HSE06 gives WP8O12 (R-3m) a calculated band gap of 3.4 eV.
HSE06 predicts that AgCuAl2Te4 (I-4) has a calculated band gap of 2.1 eV.